Computed values

* gas-phase dissociative electron attachment e⁻ + AlCl2(OEt) → AlCl2 + OEt⁻: ωB97M-V//ωB97X-D3(BJ) (remark: not checked against measurements) Eth (thermochemical, 0 K) 3.29 eV
* amorphous InGaZnO_x (In/Ga/Zn molar ratio 1/2/1), O atom (neighbours Ga at 1.82 Å (which has 4 O), Ga at 2.02 Å (4 O), In at 2.12 Å (5 O); 2.57 Å from the defect) at interstitial H (charge -1; as H on metal; nearest metals Ga at 1.6 Å, Ga at 2.4 Å, Ga at 2.7 Å, Ga at 2.8 Å and Zn at 3.4 Å): LAK ΔSCF on r2SCAN geometries (remark: not checked against measurements; a learned potential made the glass; usually not the lowest form at this charge; without the cell's charged background, about 0.2 eV higher per unit of positive charge) O 1s binding energy relative to the average for oxygen in the defect-free film -0.14 eV